1. NiNb2O6 in P42/mnm: r2SCAN+U Neel temperature 1.8 K, mean field temperature 17 K, Curie Weiss temperature -16 K [experiment: NiNb2O6 (Pbcn): Néel temperature = 6 K (single crystal, magnetic susceptibility)]
2. GdO$_4$Sb in P2$_1$/c: r2SCAN formation energy -2.57 eV per atom
3. CSSc$_4$Te$_2$ in P2/m: r2SCAN resistivity times mean free path along worst axis 73.5 ×10⁻¹⁶ Ω m²
4. AlGaNi$_2$Rh$_2$Ti$_2$ in P-4m2: r2SCAN interband ε2 (0.5 eV) 42, interband ε2 (0.75 eV) 29, interband ε2 (1 eV) 28, interband ε2 (1.25 eV) 26, interband ε2 (1.5 eV) 28, interband ε2 (2 eV) 22
5. B$_2$Ni$_{13}$Tb$_3$ in P6/mmm: r2SCAN interband ε2 (0.5 eV) 98, interband ε2 (0.75 eV) 71, interband ε2 (1 eV) 54, interband ε2 (1.25 eV) 36, interband ε2 (1.5 eV) 28, interband ε2 (2 eV) 24
6. AsO$_7$PZn$_2$ in Cm: r2SCAN formation energy -1.82 eV per atom
7. GdAgP4O12 in P21/c: r2SCAN site moments (Gd) 6.89 μB
8. PbCrOsO6 in P312: r2SCAN shifted to the HSE06 gap refractive index at long wavelengths 3.94, electronic permittivity 15.5, refractive index at 589 nm 2.25, birefringence at long wavelengths 1.137, birefringence at 589 nm 1.747, onset of direct absorption at 1 per μm 0.74 eV